Calculated properties

KAlS2 (space group R-3m) by HSE06 => elastic constant C13 27.46 GPa, elastic constant C33 118.5 GPa, elastic constant C44 32.29 GPa, Poisson's ratio (Hill average) 0.253, longitudinal speed of sound in a polycrystal 6.402 km/s, transverse speed of sound in a polycrystal 3.679 km/s
hexagonal lithium phosphide by PBEsol => elastic constant C13 3.80 GPa, elastic constant C33 107.8 GPa, elastic constant C44 25.82 GPa, Poisson's ratio (Hill average) 0.165, longitudinal speed of sound in a polycrystal 7.726 km/s, transverse speed of sound in a polycrystal 4.894 km/s
RuPtGa2 (space group P4/mmm) by PBEsol => elastic constant C13 184.0 GPa, elastic constant C33 269.1 GPa, elastic constant C44 74.79 GPa, Drude plasma energy (mean over directions) 4.804 eV, Drude plasma energy (in the basal plane) 4.701 eV, Drude plasma energy (along c) 5.003 eV
Al3P2As (space group P3m1) by PBEsol => elastic constant C13 43.63 GPa, elastic constant C33 157.8 GPa, elastic constant C44 38.54 GPa, Poisson's ratio (Hill average) 0.273, Vickers hardness (empirical estimate) 6.617 GPa, longitudinal speed of sound in a polycrystal 7.025 km/s